{"compound": "Hf₄CuGa₃", "space_group": "No. 25", "method": "r2SCAN", "B0 [GPa]": 134}
{"compound": "Mn₃CoAl₄", "space_group": "No. 123", "method": "r2SCAN", "B0 [GPa]": 100}
{"compound": "MgPt₇", "space_group": "No. 225", "method": "r2SCAN", "B0 [GPa]": 241}
{"compound": "LaRhIrGa₂", "space_group": "No. 129", "method": "r2SCAN", "B0 [GPa]": 136}
{"compound": "SrHfSi₂O₇", "space_group": "No. 5", "method": "r2SCAN", "B0 [GPa]": 145}
{"compound": "MgIr2B2", "space_group": "I4/mmm", "method": "r2SCAN", "B0 [GPa]": 229}
{"compound": "C₇H₅KO₅S", "space_group": "No. 2", "method": "r²SCAN+rVV10", "B0 [GPa]": 22}
{"compound": "C₁₅H₆CuN₇S", "space_group": "No. 31", "method": "r²SCAN+rVV10", "B0 [GPa]": 17}
{"compound": "TiMoS3", "space_group": "P21/m", "method": "r2SCAN", "B0 [GPa]": 95}
{"compound": "Sc₄As₂TeSe", "space_group": "No. 10", "method": "r2SCAN", "B0 [GPa]": 82}
{"compound": "Zr3Rh2PtAl3", "space_group": "P-62m", "method": "r2SCAN", "B0 [GPa]": 162}
{"compound": "Ba₂P₇Br", "space_group": "No. 11", "method": "r²SCAN+rVV10", "B0 [GPa]": 35}
{"compound": "Y₄Pt₃Si", "space_group": "No. 25", "method": "r2SCAN", "B0 [GPa]": 105}
{"compound": "Sr₂YFe₃O₈", "space_group": "No. 123", "method": "r²SCAN+U", "B0 [GPa]": 149}
{"compound": "Ti₃Ge", "space_group": "No. 63", "method": "r2SCAN", "B0 [GPa]": 128}
{"compound": "RhSbSe₄", "space_group": "No. 12", "method": "r²SCAN+rVV10", "B0 [GPa]": 41}